{"formula": "orthorhombic CdLiRb2Br5", "sg": "Cmc21, No. 36", "xc": "r2SCAN+rVV10", "atomic volume [A^3/atom]": 31.4}
{"formula": "schreibersite (NiFe2P)", "xc": "DFT-r2SCAN", "atomic volume [A^3/atom]": 11.1}
{"formula": "tetragonal Ga2CuZr2", "sg": "P4/mbm, No. 127", "xc": "DFT-r2SCAN", "atomic volume [A^3/atom]": 17.6}
{"formula": "orthorhombic Sn2Rh2Ti", "sg": "Pmmn, No. 59", "xc": "DFT-r2SCAN", "atomic volume [A^3/atom]": 18.4}